| compound | space group | system | theory | mean initial-state Pd 3d5/2 core-level binding energy [eV] | range of initial-state Pd 3d5/2 binding energies across sites [eV] |
|---|---|---|---|---|---|
| Pd2 Te1 | Pnma | element: Pd | r2SCAN, initial state alone | 335.41 | 0.44 |